According to PBEsol ΔSCF on r2SCAN geometries, Ca on Hf's site next to S on O's site in monoclinic HfO2 (space group P21/c) (charge 0, on the O site with 3 Hf at 2.04 to 2.14 Å, atom: Ca with 6 O at 2.15 to 2.38 Å and 1 S at 2.67 Å, part of the defect) (remark: such values missed their lab check, which had only other elements) has a Ca 2p core-level binding energy shift relative to substitutional Ca on the Hf site in charge state -2 of 0.68 eV.